First-principles data

At the PBEsol level, Ta2AlGe in Immm, No. 71 shows an electronic density of states near the Fermi level (within about 0.2 eV) of 0.476 states/eV per atom and an average Fermi velocity of 5.389 10⁵ m/s.

At the PBEsol level, Zn7SSe6 in Imm2, No. 44 (uniaxial [100] strain of +2.4%) shows a unit-cell edge length a of 4.054 angstrom, a cell length b of 27.73 angstrom, a unit-cell parameter c of 5.510 angstrom, a theoretical density of 5.165 g/cm³, a mean NN distance of 2.410 angstrom and a shortest center-to-vertex distance in the S coordination polyhedron of 2.332 angstrom.

According to PBE, AuTe2Cl in Cmcm, No. 63 (remark: doubtful) has an electronic density of states near the Fermi level (within about 0.2 eV) of 0.103 states/eV per atom.

At the PBEsol level, ordered Hg0.25Mg0.75S in Pm, No. 6 (pressure: 4.5 GPa) shows a V/N of 22 Å3/atom.

At the optB88-vdW level, MgPtAgGa in F-43m, No. 216 (pressure: 8 GPa) shows a V/N of 16 Å3/atom.

According to r2SCAN, WMoIrCoCu4 in Amm2 (+0.5% biaxial strain in the (001) plane) has an electronic density of states near the Fermi level (within about 0.2 eV) of 0.871 states/eV per atom, an E_strain of 0.587 meV atom⁻¹ and a mean in-plane stress (negative in compression) of 1.579 GPa.

At the WC level, half-Heusler TaFeSb in F-43m, No. 216 (remark: without LO-TO splitting) shows an ω_max(Γ) of 278 cm^-1.

According to PBEsol, Cd3S2Se in Imm2, No. 44 has a modulus of rigidity (Hill average) of 16.85 GPa, a modulus of elasticity (Hill average) of 46.09 GPa, a Poisson's ratio ν_H in the Hill approximation of 0.368, a v_L (polycrystal) of 3.953 km/s and a polycrystalline shear wave velocity of 1.808 km/s.